Simulation summary

We ran r2SCAN+rVV10 on one Zr atom on free-standing monolayer 1T-TiS2 with one S vacancy in the upper face (at its deepest site) (remark: the spin state depends on the k-mesh; the atom pulls one of the sheet's from its place; a lower state that displaces an atom of the sheet isn't counted) and found that its Hirshfeld moment of Zr is 0.14 μB and its net spin moment is 3.99 μB.
We ran DFT-r2SCAN on P on In's site next to P on In's site in zinc-blende InP (F-43m) (charge +2, Cs symmetry, local vibrational mode: the 10th highest of 12 found about its light atoms, in a phonon gap) (remark: its lab check passed, but had no case like this; the defect has a further local mode, which wasn't calculated; further local modes may be missing; may depend on the cell's size and k-points) and found that its harmonic wavenumber is 194 cm-1.
When an O atom (bonded to 3 Al at 1.77 to 1.85 Å; 2.0 Å from the defect's centre; 1.6 Å into the amorphous Al2O3 from the interface) at an O vacancy with added 2 H (charge +2; 3.0 Å into the amorphous Al2O3 from the interface) in a stack of a-Al2O3/a-SiO2 stack is calculated with PBEsol ΔSCF on HSE06 geometries (remark: atoms' shifts narrowly missed their lab check; one small model of the interface), the core-level O 1s binding-energy shift (relative to the same atom without the defect) is 1.97 eV, the initial-state part of the O 1s shift (relative to the same atom without the defect) is 2.04 eV and the final-state (screening) part of the O 1s shift (relative to the same atom without the defect) is -0.07 eV.
When gaseous La(NHMe)3 (name: tris(methylamido)lanthanum) is calculated with binary-encounter-Bethe (BEB) theory on G0W0 levels//ωB97X-D3(BJ) (remark: not checked against measurements), the total electron-impact ionization cross section at 50 eV is 23.9 Å², the total electron-impact ionization cross section at 70 eV is 24.9 Å², the total electron-impact ionization cross section at 100 eV is 24.0 Å², the total electron-impact ionization cross section at 200 eV is 18.8 Å², the total electron-impact ionization cross section at 500 eV is 10.9 Å² and the total electron-impact ionization cross section at 1000 eV is 6.56 Å².
We ran DFT-r2SCAN on a scandium–nitrogen defect pair (Sc_Al–N_i) in wurtzite AlN (q = -3) (remark: such values missed their lab check) and found that its initial-state N 1s binding-energy shift from the perfect crystal (one atom 3.0 Å from the defect's centre) is -2.84 eV and its initial-state N 1s binding-energy shift from the perfect crystal (mean over 2 atoms 3.4 Å from the defect's centre) is -1.92 eV.
We ran rev-vdW-DF2 on r2SCAN+rVV10 geometries on one CH4 molecule in amorphous TiSi2O6 (remark: not checked against measurements; a learned potential made the glass; in some cells a lower path may be missing, or counted from a lower form of the glass) and found that its barrier to diffusion (highest point of the easiest path through the glass, relative to the lowest site, median over 5 cells) is 2.07 eV.
When the reaction Zr* + 4 F* + 4 C2H6(g) → Zr vacancy + Zr(C2H5)4(g) + 4 HF(g) at a top Zr atom (originally bonded to 6 F) on β-ZrF4(-111) slab (1.80 nm^2 surface supercell) is calculated with r2SCAN+rVV10 (remark: this method missed its lab check on which materials etch), the overall reaction energy per atom removed is 13.04 eV.
When N absorbed interstitially just under the Al-terminated NiAl(100) surface (least tightly bound of 7 adsorbed N per cell (10.6 per nm²), incorporated at its most favorable site up to 2.15 Å into the slab, with the others kept on the surface) is calculated with rev-vdW-DF2 (remark: metastable, as a structure with another adatom moved lies lower), the vibrational frequency of N in the fixed host (lowest of three modes) is 378 cm⁻¹, the vibrational frequency of N in the fixed host (middle of three modes) is 399 cm⁻¹ and the vibrational frequency of N in the fixed host (highest of three modes) is 786 cm⁻¹.
We ran LAK on r2SCAN geometries on a Ga atom (bonded to 4 O; 3.29 Å from the defect) (the lower in coupling of 2 such) at interstitial H (charge -1; as H on metal; nearest metals Ga at 1.6 Å, Ga at 1.8 Å, Ga at 3.3 Å, Ga at 3.3 Å and Ga at 3.4 Å) in Ga2O3 in the amorphous phase (remark: such values missed their lab check; a learned potential made the glass; usually not the lowest form at this charge; the sign means little, as η is near 1) and found that its quadrupole coupling C_Q of ⁷¹Ga is 12.8 MHz.
When MoOCl4 adsorbed on Si-terminated tetragonal MoSi2(112) precovered with 6.5 CH3 per nm² (1.24 nm² cell) is calculated with r2SCAN+rVV10//rev-vdW-DF2 (remark: the same calculation in rev-vdW-DF2 missed its lab check on clean surfaces; the surface itself rearranges; the layer rearranges into a higher form than its reference, and a lower one may exist; an adsorbed state may be short-lived; the layer has a lower arrangement that the search missed; may include a further rebuilding of the surface), the adsorption energy (negative if bound) is -1.80 eV.
When a platinum–sulfur defect pair (PtSi–SSi) in diamond cubic Si (Fd-3m, no. 227) (spin-1/2 center with charge +1 and roughly C1 symmetry) is calculated with PBEsol on HSE06 geometries, the net spin on all the Pt atoms is 0.16 electrons, the net spin on all the S atoms is 0.03 electrons and the net spin on all the Si atoms is 0.82 electrons.
We ran PBEsol ΔSCF on r2SCAN+rVV10 geometries on a surface Ti atom (bonded to 8 Si, and to O of the adsorbate; 0.1 Å above the adsorbate-free surface's top heavy atom; one of 2 alike) beside intact adsorbed Ti(OiPr)4 on bare (001) surface of C54-TiSi2 (θ = 0.64 nm⁻²) (remark: its lab check passed, but had no case like this; the thin slab distorts; the surface is metastable, as it has a lower form; its calibration, in a metal, may not carry over) and found that its core-level Ti 2p3/2 binding energy (from the Fermi level, calibrated to one measured line) is 454.19 eV.
We ran DFT-HSE06 on a nitrogen–sodium defect pair (N_O–Na_i) in quartz (SiO2) (P3221, no. 154) (charge +1, spin 1/2, about C1 symmetry, nucleus: Na with 5 O at 2.16 to 2.53 Å and 1 N at 2.43 Å, part of the defect, 2.43 Å from the atom with the most spin) and found that its quadrupole coupling eQVzz/h of ²³Na is -4.98 MHz, its field-gradient asymmetry η is 0.65, its net spin on the atom (in its Voronoi cell) is -0.001 electrons and its net s spin on the atom (in its PAW sphere) is -0.001 electrons.
We ran DFT-r2SCAN on Si on Hf's site next to interstitial O in HfZrO4 (Pc) (polar orthorhombic phase, Hf and Zr in alternate (001) planes, charge +2, at a 4-fold site of O, C1 symmetry, local vibrational mode: the 3rd highest of 5, mainly a stretch of O-O) and found that its share of the mode's kinetic energy (on the defect's O with the longer distance to its nearest O) is 0.49 and its share of the mode's kinetic energy (on an O 1.47 Å from the defect's O) is 0.49.
We ran DFT-r2SCAN on Zn on Hf's site near the interface of amorphous HfO2 on amorphous InGaZnO4 (2.6 Å into the amorphous HfO2 from interface 2, at a site bonded to 6 O) (remark: one site in one model; includes a wider rearrangement of the stack; involves a charge at which the stack's own anions bond to each other; not converged with the cell's size; the same calculation in HSE06 missed its lab check) and found that its effective correlation energy U (charge 0) is 0.04 eV.
We ran DFT-r2SCAN on Ge at the coincidence heterointerface formed by Ta-terminated trigonal Ta2N(0001) and Cu(111) (one solute atom per 0.72 nm², with Ta2N strained -1.2% and -1.2% to fit a 13:9 surface-cell match at 13.9° rotation) (remark: this method missed its lab check; an idealized interface, with no sites tried inside the Ta2N; the conductor would break within itself first) and found that its Rice-Wang change in the work of separation per solute atom (negative if embrittling) (solute on the Cu fracture surface) is -0.49 eV and its change in the work of separation per area (solute on the Cu fracture surface) is -0.11 J/m².
We ran RPBE//rev-vdW-DF2 on surface decomposition of Ti(CH3)Cl3* to Ti(CH2)Cl3* + H* on the Al termination of Al3Ti(110) (remark: this method puts whole depositions too far uphill) and found that its reaction energy (each species adsorbed separately) is 0.57 eV.
When an ordered monolayer of the carboxylic acid C3H6O2 (R-COOH → RCOO* + ½ H2, R = ethyl) on Ni(111) (clean surface) (surface density 3.85 molecules per nm², 1 in each cell) is calculated with optB88-vdW on rev-vdW-DF2 geometries (remark: not checked against measurements), the reaction energy per molecule (from the uncoated surface and the gas, negative if favourable) is -1.13 eV.
When a boron-on-arsenic substitution (BAs) in ordered AlSb0.75As0.25 (P-43m, no. 215) (ordered phase of the alloy) is calculated with DD-RSH-CAM (remark: not converged with the cell's size; spin-orbit coupling matters here, and is left out; may be too deep), the transition level above valence band (0/-1) is 0.24 eV and the transition level below conduction band (0/-1) is 1.23 eV.
When the ligand transfer F* + B(CH3)3 → CH3* + BF(CH3)2, which hands CH3 to a top Al atom (originally bonded to 5 F) on glassy AlF3 (1.39 nm^2 surface supercell) is calculated with rev-vdW-DF2//r2SCAN+rVV10 (remark: r2SCAN+rVV10 missed its lab check on barriers; a higher saddle may lie on the way; one site of one small amorphous model), the activation barrier (from the adsorbed state) is 0.95 eV, the transition-state energy (relative to the separated reactants) is 0.46 eV, the reverse barrier (from the adsorbed products) is 0.55 eV and the overall barrier (largest rise from any state to a later one, desorption included) is 0.95 eV.
We ran ωB97M-V/C-PCM//B3LYP-D4 on the oxidation of the Si–Si bond in the silicon cluster model Si(OH)3-SiH2F by HO2⁻ in aqueous solution (reactants plus 3 explicit H2O, etchant conc. 1 M, multistep oxidative route) (remark: this method missed its lab check) and found that its Gibbs energy barrier at 25 °C (largest rise from the reactants or any minimum reached first) is 34.2 kJ/mol and its log10 of the Eyring rate per bond in s⁻¹ (25 °C, 1 mol/L of etchant) is 6.8.
When the band of the antisymmetric C-H stretch of CH2 bonded to C and Rh (one mode per cell) at the reacting site after the step ZnEt2 → ZnEt* + Et* on bare (111)-oriented Rh (supercell cross-section 1.0 nm²) is calculated with DFT-PBEsol (remark: such values missed their lab check in r2SCAN+rVV10; the product may have lower forms), the harmonic wavenumber is 2998 cm-1.
We ran ωB97M-V/C-PCM//B3LYP-D4 on NH2OH-induced Ta-O bond rupture in the TaO(OH)2-OTaO(OH)2 cluster model of Ta2O5 in aqueous media with the reagent's O as the donor atom (with 3 extra explicit water molecules and 1 M etchant, route where the new group first attaches to the metal) (remark: this method missed its lab check; includes the metal's uptake of water; the metal may hold too few waters; forms with a further bridge, which can be much lower, were left out) and found that its Gibbs energy of the product complex relative to the separated reactants (25 °C) is -86.1 kJ/mol.
We ran RPBE on rescaled PBEsol geometries on the [011] step on the (100) surface of Pt (Fm-3m, no. 225) (obtained from the unreconstructed stepped (3 -1 1) surface with single-layer steps and 4.2 Å terraces) (remark: the same calculation in r2SCAN+rVV10 missed its lab check) and found that its step formation energy per period is 72 meV and its step formation energy per length is 25.5 meV/Å.
When an Al vacancy near the SiO2/polar-Al0.25Ga0.75N interfaces (depth 3.9 Å in Al0.25Ga0.75N, interface 2 = N-polar (000-1) Al0.25Ga0.75N meeting SiO2, 4 N nearest neighbours) is calculated with DFT-HSE06 (remark: one site in one model), the net spin moment (charge state 0) is 3 μB, the shortest distance across the vacancy, N-N (charge state 0) is 3.48 Å and the largest Hirshfeld spin of one atom, on N (charge state 0) is 0.74 μB.
When gaseous AlCl2(iPr-amd) (name: dichloro(N,N'-diisopropylacetamidinato)aluminium) is calculated with binary-encounter-Bethe (BEB) theory on G0W0 levels//ωB97X-D3(BJ) (remark: not checked against measurements), the electron-impact ionization rate coefficient (Maxwellian electrons, kT = 2 eV) is 7.4e-16 m³/s, the electron-impact ionization rate coefficient (Maxwellian electrons, kT = 3 eV) is 6.5e-15 m³/s, the electron-impact ionization rate coefficient (Maxwellian electrons, kT = 5 eV) is 4.5e-14 m³/s and the electron-impact ionization rate coefficient (Maxwellian electrons, kT = 10 eV) is 2.4e-13 m³/s.
When the reaction La-O + HCl → La-Cl + H-O of one molecule with one La-O bond in amorphous La2O3 (at one 2.82 Å bond picked as typical, with the attacked La bonded to 6 O, and the leaving O to 5 La at angles of 81°, 85°, 93° and 175° to the bond, in the product) is calculated with r2SCAN+rVV10 (remark: a learned potential made the glass; other bonds change too; the molecule falls apart with no barrier; the attacked bond doesn't fully break), the distance from the attacked La to the leaving O is 2.67 Å, the distance from the attacked La to the molecule's Cl is 3.08 Å, the distance from the molecule's Cl to the transferred H is 2.80 Å and the distance from the leaving O to the transferred H is 1.06 Å.
When a carbon-on-oxygen substitution (CO) in periclase (MgO) (net spin moment: 1 μB for charge +3, 2 μB for charge +2, metastable defect configuration for charge +2) is calculated with DFT-r2SCAN (remark: it has rearranged away from the named sites; one charge is never the lowest (negative U); a lower electronic state was found; such barriers missed their lab check, and real ones can be far lower), the Marcus capture barrier (electron capture at charge +3) is 0.18 eV, the classical capture barrier from the configuration-coordinate curves (hole capture at charge +2) is 0.62 eV and the Marcus capture barrier (hole capture at charge +2) is 0.48 eV.
We ran optB88-vdW//rev-vdW-DF2 on atomic Si adsorbed on Si-terminated IrSi(011) (axes b < a < c) precovered with 12.7 Si per nm² (cell cross-section 1.57 nm^2) (remark: the same calculation in rev-vdW-DF2 missed its lab check on clean surfaces; the surface itself rearranges) and found that its formation energy (against SiH4(g) and H2(g)) is -0.07 eV and its change in adsorption energy from the clean surface (positive if weaker) is 0.52 eV.
When interstitial Cr in Aurivillius-phase SrBi2Ta2O9 (Cmc21) (with the pure elements as reservoirs) is calculated with DFT-HSE06 (remark: a lower state may be missing; a hybrid suits this metal reservoir poorly; not checked against measurements), the formation energy with Fermi level in mid gap is -2.41 eV, the most stable charge with Fermi level in mid gap is 4 e, the formation energy with Fermi level at valence band top (charge +5) is -11.28 eV, the formation energy with Fermi level at valence band top (charge +4) is -9.92 eV, the formation energy with Fermi level at valence band top (charge +3) is -8.04 eV and the formation energy with Fermi level at valence band top (charge +2) is -5.43 eV.
When the mean spectrum of 8 random O atoms in amorphous In-Ga-Zn-O (In:Ga:Zn = 1:4:1) (quenched, defect-free, sample ID 7, 1 eV broadening applied, energy calibrant: measured ZnO peak) is calculated with r2SCAN with half a core hole (remark: not checked against measurements; a learned potential made the glass), the peak cross-section of the O K-edge absorption (1st of 2 peaks) is 0.95 Mb and the peak cross-section of the O K-edge absorption (2nd of 2 peaks) is 0.98 Mb.
We ran DFT-r2SCAN on Ga on Si's site next to a vacancy of Si in 4H-SiC (P63mc) (on the hexagonal site of Si and the quasi-cubic site of Si, net spin 3 μB at charge -2 and 2 μB at charge -3) (remark: the spin is unsure; the pair isn't bound at some charges) and found that its mass-weighted displacement ΔQ between the charge states (-2/-3) is 0.65 amu^½ Å and its largest displacement of an atom between the charge states (-2/-3) is 0.05 Å.